Calculated properties

v2-sregTM run on La4PtSe3 (lanthanum platinum selenide) [Cmmm, No. 65], +1% uniaxial strain along [010], other dimensions held finished: DOS near EF (about ±0.2 eV) = 0.671 states/eV per atom
HSE12s run on WPt4Ir3 intermetallic [I4/mmm, No. 139] finished: DOS near EF (about ±0.2 eV) = 0.724 states/eV per atom
PET-OMAD-S (machine-learned potential) run on HfZrTiRuN4 [P2/m], +4.5% biaxial strain in the (001) plane finished: strain energy per atom = 43.94 meV/atom, half-trace of the in-plane stress tensor (compression negative) = 13.87 GPa
r²SCAN run on AgC2N3 [Cmcm, No. 63] finished: CBM effective mass = 0.42 m_e